| formula | functional | remark | 0 K thermochemical threshold energy [eV] |
|---|---|---|---|
| gas-phase dissociative electron attachment e⁻ + InH(NMe2) → InH⁻ + NMe2 | r²SCAN-D4//ωB97X-D3(BJ) | not checked against measurements | 0.64 |